{"compound": "gaseous NiS⁻", "system": "doublet, anion of: nickel monosulfide", "method": "ωB97M-V//ωB97X-D3(BJ)", "remark": "a ground state's spin is unsure", "quartet–doublet electronic energy gap (E_Q − E_D) [eV]": 0.34}
{"compound": "gaseous RuMeCl3⁺", "system": "doublet, cation of: trichloro(methyl)ruthenium", "method": "B2GP-PLYP-D3(BJ)//ωB97X-D3(BJ)", "quartet–doublet electronic energy gap (E_Q − E_D) [eV]": 0.22}
{"compound": "gaseous Fe(CO)4(OH2)⁺", "system": "doublet, cation of: aquatetracarbonyliron", "method": "r²SCAN-D4//ωB97X-D3(BJ)", "quartet–doublet electronic energy gap (E_Q − E_D) [eV]": 1.17}
{"compound": "gaseous Mo(cod)(CO)2⁻", "system": "doublet, anion of: dicarbonyl(1,5-cyclooctadiene)molybdenum", "method": "r²SCAN-D4//ωB97X-D3(BJ)", "quartet–doublet electronic energy gap (E_Q − E_D) [eV]": 0.36}
{"compound": "gaseous Ir(NH2)⁻", "system": "doublet, anion of: amidoiridium", "method": "ωB97M-V//ωB97X-D3(BJ)", "quartet–doublet electronic energy gap (E_Q − E_D) [eV]": 0.21}
{"compound": "gaseous Ta(NEt2)3⁻", "system": "doublet, anion of: tris(diethylamido)tantalum", "method": "r²SCAN-D4//ωB97X-D3(BJ)", "remark": "more diffuse functions might bind the anion more; the ion is at best metastable", "quartet–doublet electronic energy gap (E_Q − E_D) [eV]": 0.25}
{"compound": "gaseous Ru(C6H6)⁺", "system": "doublet, cation of: (benzene)ruthenium", "method": "B2GP-PLYP-D3(BJ)//ωB97X-D3(BJ)", "quartet–doublet electronic energy gap (E_Q − E_D) [eV]": 0.52}
{"compound": "gaseous MoOCl(OiPr)⁻", "system": "doublet, anion of: chloro(isopropoxo)oxomolybdenum", "method": "B2GP-PLYP-D3(BJ)//ωB97X-D3(BJ)", "quartet–doublet electronic energy gap (E_Q − E_D) [eV]": 0.37}